Simulation summary

| Formula | Case | Functional | Remark | Principal ¹³⁷Ba hyperfine value (smallest in size) [MHz] | Principal ¹³⁷Ba hyperfine value (middle in size) [MHz] | Principal ¹³⁷Ba hyperfine value (largest in size) [MHz] |
|---|---|---|---|---|---|---|
| monoclinic hafnium(IV) oxide | Ba-for-Hf substitution complexed with a W-for-Hf substitution, charge -1, spin 1/2, about C1 symmetry, nucleus: Ba with 8 O at 2.36 to 3.36 Å, part of the defect, 3.69 Å from the atom with the most spin | DFT-HSE06 | the isotropic part lacks core polarization | -1.65 | -2.12 | -4.43 |